Simulation summary

BaTiTe₃ (P3m1, trigonal) by r2SCAN => density 5.540 g/cm³, mean distance to the nearest neighbour 2.967 Å, lattice constant a 4.928 Å, lattice constant c 8.096 Å, mean distance from the Te site to its first shell of neighbours 3.172 Å
Hg₆S₂SeTe₃ (C2/m, monoclinic), using the Pb₆S₂SeTe₃ cell parameters by revTPSS => density of states within about 0.4 eV of the Fermi level 0.539 states/eV per atom
Sc₅Ge₃ (P6₃/mcm, hexagonal) by PET-OMAD-S (machine-learned potential) => volume 19.5 Å³ per atom
Sn₂Zn₃Te₂O₃ (P1, triclinic) by r2SCAN => mean electron effective mass 0.36 electron masses